First-principles data

With r²SCAN, we obtain for SrMnSn (P4/nmm) a centroid of the Sr-projected phonon DOS of 104 cm^-1, a centroid of the Mn-projected phonon DOS of 144 cm^-1 and a centroid of the Sn-projected phonon DOS of 108 cm^-1. With r²SCAN, we obtain for tetragonal HfTi₂Pd₄Sb₄ (I4̄2m, no. 121) (at a temperature of 300 K) a κL of 8.3 W/(m K), a lattice contribution to thermal conductivity in the isotopically pure limit of 8.4 W/(m K), a phonon thermal conductivity for a grain size of 100 nm of 4.0 W/(m K), a thermal diffusivity of the lattice of 4.6 mm²/s, a heat capacity at constant volume (Cv) of 1.82 MJ/(m³ K) and a specific-heat-weighted anharmonic phonon linewidth in percent of frequency of 0.56. Calculations on orthorhombic PdP₂O₆ (Pmna, no. 53) with r²SCAN yield a mean Pd on-site force constant of 352 N/m, a mean P on-site force constant of 992 N/m and a mean O on-site force constant of 401 N/m. Calculations on tetragonal GeMoO₄ (I4₁md, no. 109) with r²SCAN+U and HSE06 yield a piezoelectric stress coefficient e33 maximized over crystal orientation of 0.23 C/m2, a longitudinal piezoelectric d constant maximised over direction of 1.0 pC/N, a maximum shear piezoelectric charge constant of 2.5 pC/N, a magnitude of dh of 0.0 pC/N, a largest longitudinal piezoelectric voltage constant of 6.2 mV m/N and a highest thickness coupling coefficient k_t² of 0.1 %. With r²SCAN, we obtain for tetragonal Ta₉VO₂₅ (I4̄, no. 82) an elastic modulus c11 of 317 GPa, an elastic modulus c12 of 96.0 GPa, an elastic modulus c13 of 122 GPa, an elastic modulus c33 of 381 GPa, an elastic modulus c44 of 55.6 GPa and an elastic modulus c66 of 135 GPa. With r²SCAN+SOC, we obtain for p-type transport in monoclinic Ca₂Bi₂O₂Se₃ (C2/m, no. 12) (remark: The undoped crystal's own electrons and holes change the coefficient by 10 μV/K or more up to 10¹⁸ per cm³ at 900 K, and the second set's often at heavier doping and lower temperature too. Those values hang on the gap, and on giving electrons and holes the same relaxation time. r2SCAN usually makes a gap too narrow. HSE06 gives these bands a gap of 0.97 eV) a Seebeck coefficient α for a doping density of 1e+18/cm³ at 300 K of 379 μV/K, a Seebeck coefficient α for a doping density of 1e+19/cm³ at 300 K of 193 μV/K, a Seebeck coefficient α for a doping density of 1e+20/cm³ at 300 K of 81 μV/K and a Seebeck coefficient α for a doping density of 1e+21/cm³ at 300 K of 30 μV/K. With r²SCAN+rVV10, we obtain for Sr3SnN (Pm-3m) a phonon contribution to the Helmholtz free energy (T = 50 K) of 25 meV per atom, a phonon contribution to the Helmholtz free energy (T = 100 K) of 19 meV per atom, a phonon contribution to the Helmholtz free energy (T = 200 K) of -7 meV per atom, a phonon contribution to the Helmholtz free energy (T = 298 K) of -43 meV per atom, a phonon contribution to the Helmholtz free energy (T = 600 K) of -198 meV per atom and a phonon contribution to the Helmholtz free energy (T = 1000 K) of -463 meV per atom. Calculations on orthorhombic MgVO(AsO₄) (P2₁2₁2₁, no. 19) (at a temperature of 300 K) with r²SCAN yield a third-order force as a percentage of the second-order force for classical thermal displacements of 16, a % of heat-carrying phonon scattering from 4ph processes of 20 and a coherence contribution to lattice thermal conductivity in percent of 35. Calculations on trigonal Ni₃P₂Se₈ (P3̄m1, no. 164) with r²SCAN+rVV10 (remark: without LO-TO splitting) yield a top zone-centre optical mode of 519 cm^-1. With r²SCAN+U, we obtain for SmMnO3 (Pnma) (at 300 K) a median phonon MFP for thermal transport of 41 nm, a median velocity of the phonons responsible for heat conduction of 3.0 km s⁻¹ and a κ-weighted median phonon relaxation time of 13 ps. With r²SCAN, we obtain for monoclinic Y2O3 (C2/m) a root-mean-square displacement of yttrium atoms along a at 298 K of 0.073 Å, an rms vibrational amplitude of Y in the b direction at 298 K of 0.063 Å, an rms displacement of Y along c at 298 K of 0.069 Å, a root-mean-square displacement of oxygen atoms along a at 298 K of 0.089 Å, an rms vibrational amplitude of O in the b direction at 298 K of 0.078 Å and an rms displacement of O along c at 298 K of 0.081 Å. With r²SCAN+rVV10, we obtain for LiAlP2S6 (C2/c) (at 600 K) a median phonon MFP for thermal transport of 15 nm, a median velocity of the phonons responsible for heat conduction of 2.9 km s⁻¹ and a κ-weighted median phonon relaxation time of 4.3 ps.